Simulation summary

PBEsol run on InGaSb2(010) surface (space group #8), d_slab = 8.7 Å (remark: doubtful) finished: density of electronic states g(E) within roughly 0.2 eV on either side of the Fermi level = 0.325 states/eV per atom
r²SCAN+rVV10 run on Pt3Se4Te2(010) surface (space group #12), d_slab = 5.8 Å finished: density of electronic states g(E) within roughly 0.2 eV on either side of the Fermi level = 0.594 states/eV per atom
PBEsol run on L12 Mg3Sn(111) surface, d_slab = 7.7 Å (remark: doubtful) finished: density of electronic states g(E) within roughly 0.2 eV on either side of the Fermi level = 0.440 states/eV per atom
PBE+D3(BJ) run on NiNb2S5 (space group #63), two-dimensional crystal, N = 2 layers finished: density of electronic states g(E) within roughly 0.2 eV on either side of the Fermi level = 0.219 states/eV per atom
PBEsol run on Hf4AuZn (space group #12) finished: density of electronic states g(E) within roughly 0.2 eV on either side of the Fermi level = 0.557 states/eV per atom
PBEsol run on LaRu2P2(101) surface (space group #139), d_slab = 7.5 Å finished: density of electronic states g(E) within roughly 0.2 eV on either side of the Fermi level = 0.763 states/eV per atom
revPBE run on MoPt2-type VNi2(001) surface, d_slab = 11.3 Å finished: density of electronic states g(E) within roughly 0.2 eV on either side of the Fermi level = 1.210 states/eV per atom
PBE run on MgLa6In (space group #8) finished: density of electronic states g(E) within roughly 0.2 eV on either side of the Fermi level = 1.380 states/eV per atom
PBE run on W5Mo (space group #65) finished: density of electronic states g(E) within roughly 0.2 eV on either side of the Fermi level = 0.500 states/eV per atom
PBE run on TaNbN2 (space group #164) finished: density of electronic states g(E) within roughly 0.2 eV on either side of the Fermi level = 0.275 states/eV per atom
LDA (VWN) run on PtBi2 (space group I4/mmm) finished: density of electronic states g(E) within roughly 0.2 eV on either side of the Fermi level = 0.441 states/eV per atom, mean carrier speed at the Fermi energy = 7.456 10⁵ m/s
RPBE run on CuAl5, (001)-oriented film, approximately 13 Å thick, {111} in cubic notation, with magnesium replacing the outermost aluminum (remark: doubtful) finished: density of electronic states g(E) within roughly 0.2 eV on either side of the Fermi level = 0.359 states/eV per atom
PW91 run on CoTi, (110)-oriented film, approx. thickness 8 Å, Zr instead of the outermost Ti finished: density of electronic states g(E) within roughly 0.2 eV on either side of the Fermi level = 0.762 states/eV per atom
PBE run on PdNiGe2(010) surface (space group #31), d_slab = 5.6 Å finished: density of electronic states g(E) within roughly 0.2 eV on either side of the Fermi level = 0.650 states/eV per atom
PBE run on HfCoNiSi2 (space group I-4m2) finished: density of electronic states g(E) within roughly 0.2 eV on either side of the Fermi level = 0.590 states/eV per atom, spin polarisation near the Fermi level = 1.94 %, largest local spin magnetic moment μ_spin = 0.510 μB
r2SCAN run on AgCuNiSn (space group #216) finished: density of electronic states g(E) within roughly 0.2 eV on either side of the Fermi level = 0.375 states/eV per atom, mean carrier speed at the Fermi energy = 8.859 10⁵ m/s, arithmetic mean of the Voigt and Reuss shear moduli = 30.81 GPa, E_Hill = 85.76 GPa, elastic stiffness coefficient c11 = 143.2 GPa, elastic stiffness coefficient c12 = 126.2 GPa
PBEsol run on NiAs-type platinum monobismuthide(10-10) surface, d_slab = 7.6 Å finished: density of electronic states g(E) within roughly 0.2 eV on either side of the Fermi level = 0.753 states/eV per atom
PBE+D3 run on copper(II) oxide (CuO) (space group #131), (101)-oriented surface, d_slab = 10.2 Å finished: density of electronic states g(E) within roughly 0.2 eV on either side of the Fermi level = 0.615 states/eV per atom
PBE run on hcp zinc(0001) surface (space group #194), d_slab = 12.3 Å finished: density of electronic states g(E) within roughly 0.2 eV on either side of the Fermi level = 0.168 states/eV per atom
PBE run on rock-salt indium(III) arsenide(001) surface, d_slab = 8.6 Å finished: density of electronic states g(E) within roughly 0.2 eV on either side of the Fermi level = 0.642 states/eV per atom
PBE run on CsCl-type ruthenium monosilicide finished: density of electronic states g(E) within roughly 0.2 eV on either side of the Fermi level = 0.118 states/eV per atom
PBEsol run on Heusler VFe2Al(110) surface, d_slab = 4.0 Å (remark: doubtful) finished: density of electronic states g(E) within roughly 0.2 eV on either side of the Fermi level = 1.466 states/eV per atom
r2SCAN run on WGeSi, (001)-oriented film, film thickness ca. 12 Å, Miller indices {110} referred to the underlying tetragonal lattice finished: density of electronic states g(E) within roughly 0.2 eV on either side of the Fermi level = 0.561 states/eV per atom
rev-vdW-DF2 run on tetragonal tungsten disilicide(001) surface, d_slab = 3.9 Å finished: density of electronic states g(E) within roughly 0.2 eV on either side of the Fermi level = 1.049 states/eV per atom
LDA run on TiIrSi2(001) surface (space group #11), d_slab = 6.0 Å finished: density of electronic states g(E) within roughly 0.2 eV on either side of the Fermi level = 0.830 states/eV per atom
r2SCAN run on ruthenium metal (Ru), (10-10)-oriented film, approx. thickness 12 Å, Cu instead of the outermost Ru finished: density of electronic states g(E) within roughly 0.2 eV on either side of the Fermi level = 0.986 states/eV per atom
PBEsol run on zirconium mononitride (ZrN), (10-10)-oriented film, approx. thickness 8 Å, P instead of the outermost N finished: density of electronic states g(E) within roughly 0.2 eV on either side of the Fermi level = 0.469 states/eV per atom
PBE run on GaCo, (110)-oriented film, approx. thickness 12 Å, Ti instead of the outermost Ga finished: density of electronic states g(E) within roughly 0.2 eV on either side of the Fermi level = 0.831 states/eV per atom
PBE run on PtNiAlAs(100) surface (space group #31), d_slab = 5.6 Å finished: density of electronic states g(E) within roughly 0.2 eV on either side of the Fermi level = 0.704 states/eV per atom
r2SCAN run on LaBi3(111) surface (space group #221), d_slab = 5.8 Å finished: density of electronic states g(E) within roughly 0.2 eV on either side of the Fermi level = 0.821 states/eV per atom
PBEsol run on tetragonal LaC2 (space group I4/mmm), (110) surface, 11.0 Å film finished: density of electronic states g(E) within roughly 0.2 eV on either side of the Fermi level = 0.356 states/eV per atom
PBEsol run on ZrTaCN(11-20) surface (space group #160), d_slab = 9.6 Å finished: density of electronic states g(E) within roughly 0.2 eV on either side of the Fermi level = 0.296 states/eV per atom